Calculated properties

[r2SCAN meta-GGA] monoclinic FeSbSe (space group P21/c), -1.2% isotropic strain within the (001) plane: hole mass (harmonic mean over directions) = 0.869 m_e, energy relative to the unstrained cell = 5.082 meV/atom, mean in-plane stress, positive in tension = -3.785 GPa
[DFT (PBEsol)] orthorhombic RbTlLi2Cd2Te4 (space group C222) (remark: doubtful): hole mass (harmonic mean over directions) = 0.482 m_e